r2SCAN gives As substituting for Ge (site 4 of 4) in Si5CGe4 (space group P1) (1 in 12) a substitution energy of 0.50 eV. MS0 predicts that the scandium sesquisulfide (001) surface (space group No. 70) (21.8 Å thick) (remark: doubtful: it includes the strain energy of another functional's geometry) has a surface energy per unit area of 0.58 J/m^2. r2SCAN predicts that the point defect Ba_K (10-fold site) in H5K3Pd (space group No. 127) (on 1 of 12 sublattice sites) has a cell length a of 7.356 angstrom, a cell parameter along the c axis of 5.796 angstrom, a ⟨d⟩ from the doped site to its 10 NNs of 2.926 angstrom and a volume change per atom of 0.448 %. SevenNet-l3i5 (machine-learned potential) gives GaRu3Sc4 (space group No. 166) a lowest optical phonon frequency at Γ (imaginary shown as negative) of 53.85 cm-1. r2SCAN predicts that the point defect V_Ru[0] (site 2 of 2) in Al6CuNi3Ru2 (space group No. 99) (relative to the pure elements, supercell of 48 atoms) has a formation energy E_f of 1.54 eV. PET-OMat-S (machine-learned potential) gives AlNiTi2 (space group No. 139) a compression modulus of 127 GPa. PBEsol predicts that a slab model of the (10-11) surface of Al2CoNi2 (roughly 9 angstroms thick, using the ordered phase's crystallographic axes) has a vacuum work function of 4.41 eV. HSE06 predicts that the C2La2O (010) surface (space group No. 15) (4.3 Å thick) (remark: doubtful) has a vacuum work function of 1.63 eV. HSE06 gives the Hf6NZr2 (111) surface (space group No. 225) (10.3 Å thick) a calculated energy gap of 0.00 eV. r2SCAN+SOC gives the point defect Vac_W[0] (site 2 of 4) in N6TiVW4 (space group No. 6) (supercell size: 24 atoms) a density of states within about 0.4 eV of the Fermi energy of 0.175 states/eV per atom. HSE06 predicts that the AsGa3P2 (010) surface (space group No. 9) (17.5 Å thick) has a calculated energy gap of 1.66 eV. vdW-DF-C09 gives MoN3Ta2 (space group No. 187) a density of states within about 0.4 eV of the Fermi energy of 0.342 states/eV per atom. r2SCAN+D3(BJ) predicts that a neutral Mo vacancy (site 2 of 2) in WMoS3Se (space group Imm2) (24-atom cell) (remark: doubtful: the moment doesn't fit the electron count, so bands are partly filled on this k-mesh) has a total spin moment per cell of 2.719 Bohr magnetons and a maximum local spin moment of 0.258 Bohr magnetons. vdW-DF2 gives the point defect Sc_Ir[0] (site 3 of 3) in Ir5PtSc6 (space group No. 65) (supercell size: 36 atoms) a density of states within about 0.4 eV of the Fermi energy of 0.558 states/eV per atom. r2SCAN gives the point defect V_Si[0] in Ba3Ge2Si2 (space group No. 71) (relative to the pure elements, supercell of 35 atoms) a formation energy E_f of 0.49 eV. evGW0@r2SCAN predicts that the lithium arsenide (0001) surface (space group No. 194) (3.9 Å thick) has a calculated lowest direct bandgap of 2.767 eV. r2SCAN gives TiFe2Al5 (space group I4/mmm) a density of states within about 0.4 eV of the Fermi energy of 0.516 states/eV per atom, a spin polarisation near the Fermi level of -44.98 % and a maximum local spin moment of 2.452 Bohr magnetons. r2SCAN+SOC gives BaMg5Pt2 (space group Immm) a density of states within about 0.2 eV of the Fermi energy of 0.519 states/eV per atom. PBEsol gives a neutral Zn vacancy (next to 4 Ag and 8 Zn) in Ag2Zn5Al (space group I4/mmm) (32-atom cell) a density of states within about 0.4 eV of the Fermi energy of 0.298 states/eV per atom. r2SCAN predicts that the HfN2Y (11-20) surface (space group No. 166) (9.8 Å thick) (remark: doubtful) has a density of states within about 0.2 eV of the Fermi energy of 0.374 states/eV per atom. r2SCAN predicts that Mo2NbTi (space group No. 225) has a calculated energy gap of 0.00 eV. HSE06 gives the BaFe2O6Sr2 (101) surface (space group No. 139) (3.8 Å thick) (remark: not the ground state) a magnetization M of 0.91 μB/atom. SOGGA gives the Al3PtTa2 (10-10) surface (space group No. 194) (13.4 Å thick) a density of states within about 0.2 eV of the Fermi energy of 0.505 states/eV per atom. r2SCAN+rVV10 gives the (100) surface of Co3Ga (space group I4/mmm) (5.4 Å film) a density of states within about 0.2 eV of the Fermi energy of 0.620 states/eV per atom, a spin polarisation near the Fermi level of -46.75 % and a maximum local spin moment of 1.919 Bohr magnetons.